formula & symmetry & method & bulk modulus K [GPa] & measured \\
\hline
Sr$_{5}$Si$_{2}$Se & P4/mmm & PET-MAD-S 1.6 (machine-learned potential) & 31 & - \\
magnesium metasilicate & R3c & rigid-ion Morse (force field) & 208 & MgSiO3 (akimotoite): bulk modulus 212 GPa (adiabatic) \\